First-principles data

When the magnesium-nitrogen pair (Mg_Hf–N_O) in monoclinic hafnium oxide (charge 0, spin 1/2, on the O site with 3 Hf at a mean 2.08 Å, about C1 symmetry, nucleus: Hf with 7 O at 2.05 to 2.25 Å, 3.02 Å from the atom with the most spin) is calculated with HSE06 (remark: the isotropic part lacks core polarization), the isotropic hyperfine coupling constant of ¹⁷⁷Hf is 21.8 MHz and the axial part (A∥ − A_iso)/2 of the ¹⁷⁷Hf hyperfine tensor is 2.25 MHz.